Simulation summary

crystal & space group & case & theory & remark & result \\
\hline
vanadium(III) nitride (VN) & P-6m2 & cadmium diffusion by exchange with a vacancy, at a N lattice site with a paired N vacancy, rich limits bounded by the pure elements or by spontaneously forming vacancies, no competing compounds included & optB86b-vdW on r2SCAN geometries & the same calculation in r2SCAN missed its lab check; a structure wasn't relaxed in its final electronic state; an upper bound; diffusion in real samples may be far faster & activation energy of diffusion with equilibrium vacancies, V-rich 3.36 eV; activation energy of diffusion with equilibrium vacancies, N-rich 6.09 eV \\
Ru2Al3 & I4/mmm & Si migration by the vacancy mechanism, starting from Si on Ru's site and a vacancy of Ru, whose lowest pair has Si moved to Al's site, rich limits set by the pure elements or spontaneous vacancies, ignoring other compounds & optB86b-vdW on r2SCAN geometries & the same calculation in r2SCAN missed its lab check; may not be converged with the cell's size; an upper bound; diffusion in real samples may be far faster & activation energy of diffusion with equilibrium vacancies, Ru-rich 4.38 eV; activation energy of diffusion with equilibrium vacancies, Al-rich 2.71 eV \\
niobium disilicide (NbSi₂) & P6₂22 & beryllium diffusion by exchange with a vacancy, at a Si lattice site with a paired Si vacancy, rich limits bounded by the pure elements or by spontaneously forming vacancies, no competing compounds included & RPBE on r2SCAN geometries & the same calculation in r2SCAN missed its lab check; diffusion in real samples may be far faster & activation energy of diffusion with equilibrium vacancies, Nb-rich 2.41 eV; activation energy of diffusion with equilibrium vacancies, Si-rich 3.20 eV \\
Ni2Al3 & P-3m1 & V migration by the vacancy mechanism, on Ni's site, paired with a vacancy of Ni, rich limits set by the pure elements or spontaneous vacancies, ignoring other compounds & RPBE on r2SCAN geometries & the same calculation in r2SCAN missed its lab check; an upper bound; diffusion in real samples may be far faster & activation energy of diffusion with equilibrium vacancies, Ni-rich 3.48 eV; activation energy of diffusion with equilibrium vacancies, Al-rich 1.99 eV \\